Simulation summary

crystal & system & method & remark & result \\
\hline
aniline adsorbed on bare α-quartz SiO2(0001), closed by siloxane bridges & coverage 0.70 per nm², intact & r²SCAN+rVV10 & - & Q_Bader(adsorbate), net 0.04 e; adsorption-induced vacuum level shift -0.27 eV \\
Cp adsorbed on Rh(111) precovered with 3.0 I per nm² & 1.01 nm² cell & rev-vdW-DF2 & - & adsorbate net charge from Bader charge analysis -0.17 e; adsorbate-induced work function change -0.34 eV; highest harmonic vibrational frequency of the adsorbate 3097 cm⁻¹ \\
Hf(NMe2)4 adsorbed on hydroxylated monoclinic HfO2(-111), with 2.3 terminal OH, 2.3 bridging OH and 2.3 H2O per nm² & coverage 0.76 per nm², intact & r²SCAN+rVV10 & at best metastable, as a reacted form is lower in r2SCAN+rVV10; a bond of the surface opens & Q_Bader(adsorbate), net 0.06 e; adsorption-induced vacuum level shift -0.27 eV \\
imidazole adsorbed on hydroxylated α-Al2O3(0001), with 15.3 bridging OH per nm² & coverage 0.73 per nm², intact & r²SCAN+rVV10 & - & Q_Bader(adsorbate), net 0.01 e; adsorption-induced vacuum level shift 0.39 eV \\
atomic C adsorbate/Ru(0001) system & - & rev-vdW-DF2 & - & adsorbate net charge from Bader charge analysis -0.63 e; adsorption-induced work function change at a coverage of one adsorbate per 1.02 nm² 0.09 eV; highest harmonic vibrational frequency of the adsorbate 565 cm⁻¹ \\
PH₃ adsorbed on a bare NiAl(110) slab & coverage 1.08 per nm², intact & r²SCAN+rVV10 & - & Q_Bader(adsorbate), net 0.10 e; work function shift upon adsorption -0.70 eV \\
Mo(CH3NCH2)(N(CH3)2) adsorbed on Mo(321) & - & rev-vdW-DF2 & - & adsorbate net charge from Bader charge analysis -0.93 e; adsorption-induced work function change at a coverage of one adsorbate per 1.11 nm² -0.78 eV; highest harmonic vibrational frequency of the adsorbate 2990 cm⁻¹ \\
benzotriazole adsorbed on TiN(111), with a full layer of O in the places of the next N & coverage 1.08 per nm², intact & r²SCAN+rVV10 & an idealized termination; a bond of the surface opens & Q_Bader(adsorbate), net 0.05 e; work function shift upon adsorption -1.91 eV \\
Co(cyclo[CCHCHCHCH]) adsorbed on Co/Si-terminated CoSi2(110) & - & rev-vdW-DF2 & - & adsorbate net charge from Bader charge analysis -1.31 e; adsorption-induced work function change at a coverage of one adsorbate per 1.21 nm² -0.40 eV; highest harmonic vibrational frequency of the adsorbate 3129 cm⁻¹ \\
trisilylamine adsorbed on Ir(111), with a quarter layer of O in fcc hollows (2×2) & coverage 0.98 per nm², intact & r²SCAN+rVV10 & at best metastable, as a reacted form is lower in r2SCAN+rVV10 & Q_Bader(adsorbate), net 0.19 e; work function shift upon adsorption -0.87 eV \\
atomic Cl adsorbed on Si(100)-(2×1), with one H on each dimer atom & coverage 0.85 per nm² & r²SCAN+rVV10 & a bond of the surface opens; some Bader basins are ill defined & Q_Bader(adsorbate), net -0.79 e \\
Ni(EtCp) adsorbed on Ni/Si-terminated NiSi(010) (axes b < a < c) & - & rev-vdW-DF2 & - & adsorbate net charge from Bader charge analysis -0.87 e; adsorption-induced work function change at a coverage of one adsorbate per 1.16 nm² -0.90 eV; highest harmonic vibrational frequency of the adsorbate 3107 cm⁻¹ \\